Computed values

HSE06 predicts that a neutral N vacancy (site 3 of 7) in rhombohedral HfZr<sub>5</sub>NbN<sub>7</sub> (R3m) (42-site supercell) has a DOS near E<sub>F</sub> (about ±0.4 eV) of 0.262 states/eV per atom. revTPSS gives rhombohedral CdSbO<sub>3</sub> (R3) an orientationally averaged effective hole mass (harmonic average) of 2.058 m0. PET-OMat-S (machine-learned potential) gives Rh3Cu7 (C2/m) (remark: without LO-TO splitting) a highest Γ-point phonon frequency of 248 cm⁻¹. r2SCAN+D3(BJ) gives a neutral Sr vacancy (12-fold site) in monoclinic ordered Ba<sub>2.5</sub>Sr<sub>2.5</sub>Mg (C2/m) (36 atoms per supercell, pure elements as reference) an E<sub>f</sub> of 1.07 eV. r2SCAN+rVV10 gives Pb substituting for In (site 3 of 3) in In3GaP2As2 (P-4m2) (1 in 12) (remark: doubtful) a cell spin magnetic moment of 0.250 μ_B and a largest on-site spin moment of 0.036 μ_B. GGA-PBEsol predicts that a La atom occupying a Ba lattice site in hexagonal BaRh<sub>3</sub>Ge<sub>2</sub> (P6/mmm) (1 in every 6 substituted) has a substitution energy of -1.05 eV. HSE06 gives cubic NbW<sub>2</sub>Mo (Fm-3m) a heat of formation of -0.05 eV atom⁻¹. optPBE-vdW predicts that a Ni atom occupying a Ru lattice site (site 3 of 3) in tetragonal Ru<sub>6</sub>RhAl<sub>7</sub> (P4/mmm) (Ni doping level: 8.33%) has a DOS near E<sub>F</sub> (about ±0.4 eV) of 0.636 states/eV per atom. PBEsol+DMFT predicts that As substituting for Ir in Nb3Ir (Pm-3n) (1 in 8) has a maximum PM-phase persistent d-shell moment of 0.085 μ_B and a largest unscreened (instantaneous) d-shell local moment of 1.729 μ_B. r²SCAN predicts that a Pd atom occupying a Rh lattice site in trigonal BaRhSbO<sub>6</sub> (P312) (1 in every 6 substituted) has a cell spin magnetic moment of 11 μ_B and a largest on-site spin moment of 1.091 μ_B. HSE06 gives neutral Al on the Ag site (next to 2 Ag, 5 Al and 5 Co) in monoclinic Co<sub>3</sub>Ag<sub>2</sub>Al<sub>3</sub> (C2) (32-site supercell) a DOS near E<sub>F</sub> (about ±0.4 eV) of 0.201 states/eV per atom, a spin polarization near the Fermi level of 2.80 %, a cell spin magnetic moment of 20.44 μ_B and a largest on-site spin moment of 1.898 μ_B. v2-sregTM predicts that a nanosheet of monoclinic PdSnSe<sub>3</sub> (P2<sub>1</sub>/m) (2L) has an E<sub>vac</sub> − E<sub>F</sub> of 5.19 eV. GGA-PBEsol predicts that an O atom occupying a C lattice site in perovskite Ti<sub>3</sub>AlC (1 in every 8 substituted) has a DOS near E<sub>F</sub> (about ±0.4 eV) of 0.755 states/eV per atom. HSE06 gives orthorhombic Cu<sub>2</sub>CdSiS<sub>2</sub>Te<sub>2</sub> (110) (Fmm2) (14.4 Å thick layer) a computed E<sub>g</sub>^dir of 1.699 eV. PET-OMat-S (machine-learned potential) gives monoclinic Sc<sub>8</sub>P<sub>2</sub>As<sub>2</sub>Bi<sub>3</sub>Sb (C2/m) a Hill shear modulus of 35.17 GPa, a VRH Young's modulus of 90.72 GPa, a maximum phonon frequency at Γ (simulation cell) of 283.3 cm⁻¹, a mixing energy relative to Sc<sub>4</sub>PAsBi<sub>2</sub> and Sc<sub>4</sub>PAsSb<sub>2</sub> in the Imma structure of -6.715 meV/atom, a Poisson's ratio ν<sub>H</sub> in the Hill approximation of 0.290 and a longitudinal sound velocity v<sub>l</sub> (polycrystalline) of 4.484 km s⁻¹. HSE06 predicts that a neutral Y vacancy (site 1 of 5) in tetragonal La<sub>3</sub>Y<sub>12</sub>Sc (P4/mmm) (32 atoms per supercell, pure elements as reference) (remark: doubtful: it includes the strain energy of another functional's geometry) has an E<sub>f</sub> of 1.62 eV. r2SCAN0 gives cubic AlN (F-43m) a computed VBM–CBM gap of 5.71 eV. Experimentally, it has a band gap of 5.4 eV (zincblende, indirect). HSE06 gives a neutral vanadium vacancy in orthorhombic Ba<sub>2</sub>VN<sub>3</sub> (Cmcm) (36-site supercell) a computed energy gap between occupied and unoccupied states of 0.441 eV, a cell spin magnetic moment of 5 μ_B and a largest on-site spin moment of 0.872 μ_B. r²SCAN predicts that a neutral Co-on-Ge antisite in Zr3Co4Ge2Si2 (Immm) (33-atom cell, from the pure elements) has an E<sub>f</sub> of 2.15 eV. r²SCAN gives an Al atom occupying a Zn lattice site (next to 6 Ag and 2 Au) in orthorhombic AuAg<sub>5</sub>Zn<sub>6</sub> (Cmmm) (1 in every 18 substituted) a substitution energy of -0.12 eV. BLYP gives a neutral vacancy on the Zn sublattice (V_Zn) in MnZnTi2O6 (R3, no. 146) (40-site supercell, all Δμ = 0 relative to the elemental phases) (remark: doubtful: it includes the strain energy of another functional's geometry) an E<sub>f</sub> of 1.51 eV. PET-OMat-S (machine-learned potential) gives tetragonal Cr<sub>3</sub>Rh<sub>4</sub> (100) (I4/mmm) (5.3 Å thick layer) (remark: doubtful: the cells may differ in a second way, such as a distortion that only some of them made, so their differences needn't come from the stated change) an E<sub>surf</sub> of 2.40 J/m^2. r²SCAN predicts that triclinic Hf<sub>3</sub>Zr<sub>4</sub>CN<sub>6</sub> (P1) has a lattice parameter a of 3.232 Å, a lattice parameter b of 5.613 Å and a c of 9.722 Å. mBEEF predicts that orthorhombic TiCoAl (001) (Cmcm) (6.0 Å thick layer) has a DOS near E<sub>F</sub> (about ±0.2 eV) of 0.804 states/eV per atom. vdW-DF3-opt1 predicts that Hf2Zr2TiN5 (I4mm) has a DOS near E<sub>F</sub> (about ±0.2 eV) of 0.362 states/eV per atom. r²SCAN gives a Se atom occupying an As lattice site (site 1 of 2) in orthorhombic In<sub>2</sub>Al<sub>2</sub>PAs<sub>3</sub> (Amm2) (1 in every 12 substituted) a lattice parameter a of 4.105 Å, a lattice parameter b of 8.284 Å, a c of 11.77 Å, a mean dopant-site bond length (CN = 4) of 2.650 Å and a change in cell volume per atom of 0.771 %. vdW-DF-cx gives a nanosheet of monoclinic Hf<sub>2</sub>TaS<sub>4</sub>Se<sub>2</sub> (C2/m) (1L) a DOS near E<sub>F</sub> (about ±0.2 eV) of 0.347 states/eV per atom. EAM (force field) predicts that cubic Ti<sub>2</sub>MoCu (110) (Fm-3m) (6.5 Å thick layer) has an E<sub>surf</sub> of 1.59 J/m^2. HSE06+D3 predicts that orthorhombic Ta<sub>2</sub>Se<sub>5</sub> (Pmmn) has a cell volume per atom of 33.3 Å3/atom. BEEF-vdW predicts that B4AlSb3As2 (Imm2) has a computed VBM–CBM gap of 0.00 eV. GGA-PBEsol predicts that monoclinic Co<sub>8</sub>BC<sub>3</sub> (C2/m) (remark: doubtful: it relaxed to a cell whose proportions differ from the given one's by over 8%) has a cell volume per atom of 8.9 Å3/atom. PET-OMat-S (machine-learned potential) gives rhombohedral Ti<sub>2</sub>Pd<sub>2</sub>Sn (0001) (R-3m) (9.5 Å thick layer) an E<sub>surf</sub> of 1.65 J/m^2.